Simulation summary

Ge2Sb2Te5 (Cm, No. 8), (0 1 0)-oriented surface, film thickness 6.1 Å by PET-MAD-S 1.6 (machine-learned potential) -> surface energy γ 0.08 J m-2